Computed values

SevenNet-0 (machine-learned potential) run on Ba2BO3Br (space group P321, no. 150) finished: formation enthalpy = -2.71 eV atom⁻¹
DFT-LDA run on gallium boride (GaB2) (space group P6/mmm, no. 191), with the lattice vectors of AlB2 finished: density of states within about 0.2 eV of the Fermi energy = 0.138 states/eV per atom